DFT results

formula, symmetry, case, method, remark, result
tetragonal BaTiO3, P4mm, Rh on Ba's site, HSE06, the perfect host is probably unstable at 0 K; a charge may not be stable, q_max (stable charge states) 3 e
amorphous In-Zn oxide (In:Zn = 2:1), -, "In atom (neighbours O at 2.12, 2.14, 2.15, 2.18, 2.22 and 2.37 Å; nearest metal Zn at 2.88 Å), defect-free, quenched sample 4", HSE06 ΔSCF on r2SCAN geometries, not checked against measurements; a learned potential made the glass, ΔEB(In 3d) with respect to the pristine-film In average -0.23 eV
"Si (001) (2×1 phase, H-capped elsewhere)", -, "band of the antisymmetric Ge-H stretch of GeH3 bonded to Ge (2 modes per cell) at the reacting site after the step GeH4(g) → GeH3* + H* (at the two atoms of one dimer (bare Ge and bare Ge)), slab model with a cell area of 2.4 nm²", r2SCAN+rVV10, not checked against measurements; the product may have lower forms, infrared band strength per cell for out-of-plane polarisation 25 km/mol
non-crystalline Ga-Zn oxide of metal composition Ga:Zn = 5:1, -, "O atom (bonded to 2 Ga and 2 Zn; 3.28 Å from the defect) at an O vacancy holding one H (charge +1; as H on metal; the missing O was bonded to 3 Ga; nearest metals Ga at 1.8 Å, Ga at 2.3 Å, Ga at 3.1 Å, Zn at 3.1 Å and Ga at 3.5 Å)", LAK on r2SCAN geometries, such values missed their lab check; a learned potential made the glass, ¹⁷O quadrupolar coupling constant C_Q -2.23 MHz
OH-terminated β-Ga2O3(010) with 5.8 terminal and 5.8 bridging hydroxyls per nm², -, "surface Ga atom (bonded to 4 O, and to 2 O of the adsorbate; 1.9 Å below the adsorbate-free surface's top heavy atom) beside the adsorbed product of the step OH* + AcOH → OAc* + H2O, adsorbed at a surface density of 0.73 × 10¹⁴ per cm²", r2SCAN on r2SCAN+rVV10 geometries, the product may have lower forms, "initial-state Bader charge of Ga (no core hole) 1.98 e; Bader atomic charge q(Ga) in the core-hole final state, hole charge counted 2.38 e"
the gas-phase addition OsO4 + BCl3 → OsO3(BCl2O)Cl, -, -, PW6B95-D3(BJ)//ωB97X-D3(BJ), not checked against measurements, ΔHr(T = 298 K) 22.3 kJ mol⁻¹
"a 2-atom Fe cluster on bare Ge(100), with buckled dimers (p(2×2))", -, "lowest form found, including any reaction with the surface", r2SCAN+rVV10, "this method missed its lab check; an atom lies within the surface; it reacts with the surface, and a lower structure may well be missing", E_form per atom (vs. bulk metal) 1.07 eV; Eb = (E_slab + n E_atom − E_cluster/slab)/n 3.82 eV
HfZrO4, No. 7, "W–Y complex (W_Hf–Y_Hf), polar orthorhombic phase, Hf and Zr in alternate (001) planes, charge -1, spin 1, about C1 symmetry, nucleus: O with 1 W at 2.06 Å, 2 Zr at 2.11 to 2.22 Å and 1 Y at 2.35 Å, 2.06 Å from the atom with the most spin", DD-PBE0 on HSE06 geometries, -, isotropic hyperfine interaction with the oxygen-17 nucleus 0.86 MHz; anisotropic ¹⁷O hyperfine coupling constant b (A∥ = a + 2b) 2.68 MHz; quadrupolar coupling constant χ of oxygen-17 -2.64 MHz; spin density integrated over the atom's Voronoi cell 0.065 electrons
Se-substituted N dangling bond (three Al back-bonds) near the Al2O3/Al0.25Ga0.75N(0001) interface, -, "interface 2 (Al2O3 on N-polar Al0.25Ga0.75N(000-1)), 1.3 Å into the Al0.25Ga0.75N", HSE06, one site in one model; not checked against measurements, passivation reaction energy (negative if exothermic) exchanging atoms with trigonal Se and N2 molecules (Fermi level at mid-gap of Al0.25Ga0.75N) -0.33 eV
the gas-phase reaction Al(CH3CH(CH3)O)(CH3)2 + SiF(OSiH3)3 → Al(CH3CH(CH3)O)(CH3)F + Si(CH3)(OSiH3)3, -, second reactant: a molecular model of a fluoride; surface modeled: silica, transition-state theory with Eckart tunneling on PW6B95-D3(BJ)//ωB97X-D3(BJ), not checked against measurements; a lower saddle may exist, log₁₀ of the second-order rate constant (cm³ molecule⁻¹ s⁻¹) in the infinite-pressure limit at 100 °C -24.6; log₁₀ of the second-order rate constant (cm³ molecule⁻¹ s⁻¹) in the infinite-pressure limit at 200 °C -23.2; log₁₀ of the second-order rate constant (cm³ molecule⁻¹ s⁻¹) in the infinite-pressure limit at 300 °C -22.2; log₁₀ of the second-order rate constant (cm³ molecule⁻¹ s⁻¹) in the infinite-pressure limit at 400 °C -21.5
CH2OH adsorbed on the (111) surface of iridium precovered with 1.9 hfac per nm², -, "1.61 nm² cell, hfac: hexafluoroacetylacetonate", rev-vdW-DF2, -, net charge of the adsorbed species by Bader analysis 0.04 e; work function shift upon adsorption -0.23 eV; wavenumber of the stiffest harmonic adsorbate mode 3215 1/cm
"amorphous multicomponent oxide with In, Ga and Zn cations in a mole ratio of 3:1:1", -, "O atom (bonded to 3 In and 1 Zn; 3.91 Å from the defect) at an O vacancy holding one H (charge -1; as H on metal; the missing O was bonded to 2 In and 2 Zn; nearest metals Zn at 1.7 Å, In at 1.9 Å, Zn at 2.2 Å, In at 2.4 Å and Zn at 3.3 Å)", r²SCAN, "such values missed their lab check; a learned potential made the glass; it may ionize in a larger cell; metals trap two of the electrons, and in HSE06 such forms are almost never as stable as charge +1", ¹⁷O quadrupolar coupling constant C_Q -0.77 MHz; η (EFG) 0.46
"SiH3SiHSiH3 on the PF3-modified CoSi2(111) slab (silicon termination, initial PF3 surface density 1.8 per nm²)", -, periodic surface cell of 1.12 square nanometres, optB88-vdW//rev-vdW-DF2, the same calculation in rev-vdW-DF2 missed its lab check on clean surfaces; an adsorbed state may be short-lived, formation energy ΔEf with respect to gaseous SiH4 and H2 -1.04 eV
non-crystalline Ga-Zn oxide of metal composition Ga:Zn = 1:2, -, "O atom (neighbours Ga at 1.89 Å (which has 4 O), Zn at 1.91 Å (3 O), Zn at 2.08 Å (4 O), Zn at 2.11 Å (4 O); 2.95 Å from the defect) at an O vacancy holding one H (charge +1; as H on metal; the missing O was bonded to 1 Ga and 2 Zn; nearest metals Ga at 1.8 Å, Zn at 1.9 Å, Zn at 2.6 Å, Zn at 3.4 Å and Ga at 3.4 Å)", r²SCAN, "not checked against measurements; a learned potential made the glass; without the cell's charged background, about 0.2 eV higher per unit of positive charge; with the core hole its sign may differ", initial-state O 1s binding energy relative to the average for oxygen in the defect-free film 0.67 eV; initial-state O 1s core-level shift (CLS) from the same atom's binding energy in the pristine structure 0.27 eV
the transition state in the aqueous cleavage of the Mo-O bond of MoO2(OH)-OMoO2OH (a cluster model of MoO3) by acid hydrolysis with H3O⁺, -, "6 further explicit waters, etchant at 1 mol/L, hydrolysis; at this point: Mo-O breaks", ωB97M-V/SMD//B3LYP-D4, -, Wiberg bond order (WBO) of the molybdenum–oxygen bond to the leaving group 0.10; IAO partial charge of the central Mo 1.90 e; intrinsic atomic orbital (IAO) charge of the departing oxygen -0.62 e
amorphous HfO2 bearing 6.7 OH groups per square nanometer, -, "C atom (bonded to 3 H and Si) of intact adsorbed SiMeCl3, adsorbed at a surface density of 0.84 × 10¹⁴ per cm²", r2SCAN ΔSCF on r2SCAN+rVV10 geometries, "its lab check passed, but had no case like this; one small patch, and a learned potential made the glass; at best metastable, as a reacted form is lower; a bond of the surface opens", "EB(C 1s) (adsorbate-free surface E_vac = 0, calibrated to one experimental line) 289.05 eV"
reaction Ti(N(CH3)2)2Cl2* → Ti(N(CH3)2)2Cl* + Cl* on Al-terminated γ-TiAl(110) precovered with 17.5 Al per nm², -, periodic surface cell of 1.37 square nanometres, harmonic transition-state theory on rev-vdW-DF2, "this method missed its lab check on clean surfaces' barriers; may be too fast, as any rise to the separated fragments isn't counted", base-10 logarithm of the forward reaction rate constant in s⁻¹ at 200 °C 10.5; base-10 logarithm of the forward reaction rate constant in s⁻¹ at 300 °C 11.0; base-10 logarithm of the forward reaction rate constant in s⁻¹ at 400 °C 11.4; log10 of the reaction probability per gas-surface collision at 300 °C 0.0
one Ni adatom on the Cu(100) surface biaxially compressed by 3%, -, -, r2SCAN+rVV10, not checked against measurements, lowest hopping diffusion barrier 0.579 eV; barrier for replacement of a surface-layer atom by the adatom (exchange process) 1.035 eV
Ag in place of one N atom 2.1 Å below the TiN(100) surface, -, -, rev-vdW-DF2, -, signed vertical distance of Ag above the clean slab's top atoms -1.58 Å; off-centre displacement of the silver atom 0.56 Å; distance from the silver atom to its nearest titanium neighbor 2.33 Å; distance from the silver atom to its nearest nitrogen neighbor 2.79 Å; atoms-in-molecules (AIM) charge of silver -0.79 e; Δr_max (host atoms) 0.92 Å
perovskite (BaZrO3)_8 containing 1 Zr-site Al and 1 O-site F, -, "minimum-energy configuration among those sampled, fully optimized, P4 symmetry, a ≤ b ≤ c in pseudocubic notation, monodomain, clamped-cell response at 0 K", LDA, the same calculation in r2SCAN+rVV10 missed its lab check; its symmetry isn't settled, mean static dielectric constant ε0 41.5; total (electronic + ionic) dielectric constant along a 40.1; b-axis static dielectric constant 40.1; static k value in the c direction 44.3
(V_N + H) near the interface of polar-oriented Al0.25Ga0.75N with overlying Si3N4, -, d = 1.2 Å into a-Si3N4 from the metal-polar (0001) Al0.25Ga0.75N interface (#1), TASK, one site in one model; a metastable level in HSE06; the same calculation in HSE06 missed its lab check, thermodynamic charge-state transition energy (+1/0) from the valence band top of Al0.25Ga0.75N 1.61 eV
SiClCH3* dissociation to SiCH3* + Cl* over Si-terminated HfSi(210) (lattice constants b < c < a), -, -, r2SCAN+rVV10//rev-vdW-DF2, not checked against measurements, reaction energy at infinite separation of the adsorbed species 0.12 eV
H2O(ads) → OH(ads) + H(ads) on Rh(111) at a PF3 precoverage of 3.0 nm⁻², -, periodic surface cell of 1.01 square nanometres, r2SCAN+rVV10//rev-vdW-DF2, not checked against measurements; the slab's lower magnetic state isn't used, reaction energy at infinite separation of the adsorbed species -0.09 eV
2H-AlN, -, "C–C complex (C_N–C_N), charge +3, spin 1/2, about Cs symmetry, nucleus: N with 4 Al at 1.85 to 1.90 Å, 3.33 Å from the atom with the most spin", HSE06, -, isotropic hyperfine parameter A_iso of ¹⁴N 4.56 MHz; axial part b of the ¹⁴N hyperfine interaction (A∥ = a_iso + 2b) 1.32 MHz; ¹⁴N nuclear quadrupole coupling constant -0.20 MHz; quadrupole asymmetry parameter 0.48; spin density integrated over the atom's Voronoi cell 0.024 electrons; integrated s spin density inside the atomic PAW sphere 0.002 electrons
metathesis reaction TaH2Br3 + SiH4 → TaH3Br2 + SiH3Br in the gas phase, -, -, PBE0-D3(BJ)//ωB97X-D3(BJ), not checked against measurements, ΔHr(T = 298 K) 72.3 kJ mol⁻¹
an interstitial N2 molecule in amorphous In-Zn oxide (In:Zn = 1:5), -, "at a site beside a void where it rests at charge 0 as an N2 molecule, with N bonded to no metal, and N bonded to Zn at 2.23 Å, Fermi level at the conduction band minimum, against N2 gas", HSE06, a learned potential made the glass; not checked against measurements; without dispersion; one site in one model; includes a lasting rearrangement of the glass, E^f (q = 0) 1.21 eV
amorphous In-Zn oxide (In:Zn = 1:2), -, "O atom (bonded to 2 In and 1 Zn; 3.09 Å from the defect) at interstitial H (charge +1; as a hydroxyl; nearest metals Zn at 2.5 Å, Zn at 2.5 Å, Zn at 2.7 Å, Zn at 2.7 Å and In at 2.8 Å)", HSE06 on r2SCAN geometries, such values missed their lab check; a learned potential made the glass, ¹⁷O quadrupolar coupling constant C_Q -2.60 MHz
"hydroxylated hexagonal La2O3(0001), with 10.0 OH per nm²", -, "I atom (bonded to 2 La of the surface; accepting 2 H bonds from O) of reacted SiH2I2 (split into H2ISi (on O) and I (on La)), coverage 0.83 per nm²", r2SCAN on r2SCAN+rVV10 geometries, "one of several forms of this termination; the surface is metastable, as it has a lower form; other products may be lower; a little less sure, as it converged slowly", "Bader atomic charge q(I) in the core-hole final state, hole charge counted 0.04 e; ΔN_Bader of the adsorbate (core-hole state minus ground state, overestimates charge transfer) 0.19"
hexagonal TaB2, No. 191, Zn hopping between interstitial positions, r²SCAN, not checked against measurements; the ideal crystal is unstable in this method, "Em (3D) 4.02 eV; formation energy of the highest transition state for Zn migration, referenced to bulk Zn 11.44 eV; energy cost of the true interstitial over the most stable form, where it replaces a host atom on its site 3.71 eV; activation energy for migration as a true interstitial, with no stop on a host atom's site 0.31 eV"
clean Mo(110) surface after addition of 4.8 F/nm², -, "recoil ejection of Mo from the surface, kick along the outward normal to Mo, 10 Mo-Mo and 2 Mo-F bonds to the surface, 1.37 Å below the highest atom, 0.84 nm² cell at 0 K", r2SCAN molecular dynamics, not checked against measurements, "outward kinetic energy of the emitted molybdenum atom far from the surface, estimated for a recoil of 8.996 eV 0.11 eV; outward kinetic energy of the emitted molybdenum atom far from the surface, estimated for a recoil of 9.491 eV 0.58 eV; outward kinetic energy of the emitted molybdenum atom far from the surface, estimated for a recoil of 10.17 eV 1.23 eV"
Mn_Al at the CSL interface between Al3Sc(111) and bilayer graphene, -, "substitution at the most open Al site, coverage one solute per 0.87 nm², 3:16 surface-cell coincidence, twist 30°, graphene strained 1.8%/1.8%", r2SCAN+rVV10, "not checked against measurements; an idealized interface, with no sites tried inside the graphene", E_seg relative to a substitutional site in bulk Al3Sc (negative if bound) 0.39 eV
pristine NiSi(010) in the Pnma setting with b as the smallest lattice parameter, -, "Hf atom (bonded to 3 N and 5 C) of intact adsorbed HfCp(NMe2)3, adsorbed at a surface density of 0.44 × 10¹⁴ per cm²", RPBE ΔSCF on r2SCAN+rVV10 geometries, "its lab check passed, but had no case like this; the thin slab distorts; the surface is metastable, as it has a lower form; its calibration, in a metal, may not carry over; less sure for a transition metal in a compound", BE(Hf 4f7/2) relative to the Fermi edge with single-line experimental calibration 16.02 eV